Calculated properties

| formula | system | method | remark | result |
|---|---|---|---|---|
| hydrogen-terminated silicon (111) with one Si-H bond per top-layer atom | etch step (*Si)3Si• + HBr(g) → (*Si)3SiBr + H(g) (the dangling bond taking Br from HBr), cell area 1.15 nm² | r2SCAN+rVV10 | not checked against measurements | adsorption energy ΔE$_{ads}$ of the unreacted species (more negative = more strongly bound) -0.30 eV; relative energy of the separated products (separated reactants = 0) 0.20 eV; ΔE$_{rxn}$ from isolated reactants to adsorbed products (before desorption) 0.17 eV; E$_{des}$ of the gaseous product 0.04 eV |
| low-cristobalite SiO$_{2}$(101) carrying 4.9 single (Q³) SiOH groups per 100 Å² | reaction O-H* + GeMe4 → O-GeMe3* + CH4 (first ligand exchange), cell area 1.63 nm² | RPBE//r2SCAN+rVV10 | not checked against measurements | binding energy of the reactant to the surface (negative if bound) 0.24 eV; ΔE from infinitely separated reactants to infinitely separated products -0.57 eV; E(adsorbed products before desorption) − E(separated reactants) -0.43 eV; energy required to desorb the gaseous product -0.14 eV |
| 4H-SiC(000-1) with all other sites capped by H | reaction SiHCl(g) → SiHCl* (addition to dangling bonds; the Si atom bridges the two sites) at two neighbouring top atoms (bare C and bare C), 0.98 nm² supercell | r2SCAN+rVV10 | not checked against measurements; one of the step's bonds has already formed | E$_{ads}$ of the unreacted molecule (negative = bound) -3.20 eV |
| germanium (100) surface in the 2×1 reconstruction with one hydrogen atom at each end of every dimer | etch step (*Ge)2(*GeH)GeH + HF(g) → (*Ge)2GeHF + *GeH2 (HF breaking the Ge-Ge dimer bond), cell area 1.28 nm² | HSE06-D3(BJ)//r2SCAN+rVV10 with a ωB97M-V cluster correction | not checked against measurements | adsorption energy ΔE$_{ads}$ of the unreacted species (more negative = more strongly bound) -0.14 eV; energy of the product state with respect to the non-interacting reactants -0.35 eV |
| beta-Si$_{3}$N$_{4}$ (0001) surface, 6.0 NH$_{2}$/nm² + 6.0 NH/nm² | reaction N-TaCl4* + NH3 → N-TaCl3(NH2)* + HCl (co-reactant's ligand exchange; following N-H* + TaCl5 → N-TaCl4* + HCl; the grafted Ta is bonded to one N of the surface; one surface proton has also moved), 1.50 nm² supercell | r2SCAN+rVV10 | not checked against measurements | E$_{ads}$ of the unreacted molecule (negative = bound) -0.92 eV; energy of the separated products relative to the separated reactants, at the best site found 0.88 eV |
| otherwise H-covered Si(001) with a (2×1) reconstruction | reaction Si2H6(g) → SiH3* + SiH3* (dissociative adsorption) at the two atoms of one dimer (bare Ge and bare Ge), 2.36 nm² supercell | RPBE//r2SCAN+rVV10 | not checked against measurements | E$_{ads}$ of the unreacted molecule (negative = bound) 0.17 eV; overall reaction energy, from the separated reactants to the product -1.33 eV |
| clean AlN(10-10) | reaction AlCl3(g) → AlCl2* + Cl* (dissociative adsorption; AlCl2 goes to the N atom and Cl to the Al atom) at two bonded surface atoms (bare Al and bare N), 1.23 nm² cell | ωB97M-V//r2SCAN+rVV10 | not checked against measurements | E$_{ads}$ of the unreacted molecule (negative = bound) -4.40 eV; overall reaction energy, from the separated reactants to the product -4.51 eV |
| fluorine-passivated β-Ga$_{2}$O$_{3}$(010) with 11.6 fluorine atoms per nm² | ligand transfer F* + Al(C2H5)3 → C2H5* + AlF(C2H5)2, which hands C2H5 to a top Ga atom (originally bonded to 3 F and 2 O), 1.37 nm² supercell | RPBE//r2SCAN+rVV10 | not checked against measurements; a ligand has nearly transferred in the adsorbed state; the surface is metastable, as it has a lower form | adsorption energy E$_{ads}$ prior to reaction, with negative values for exothermic adsorption -1.12 eV |
| chlorine-terminated m-HfO$_{2}$(-111) with a Cl surface density of 9.2 nm⁻² | ligand transfer Cl* + Zn(C2H5)2 → C2H5* + ZnCl(C2H5), which hands C2H5 to a top Hf atom (originally bonded to 4 O and 3 Cl), 1.31 nm² supercell | ωB97M-V//r2SCAN+rVV10 | not checked against measurements; includes the strain of a crowded layer | adsorption energy E$_{ads}$ prior to reaction, with negative values for exothermic adsorption -0.62 eV |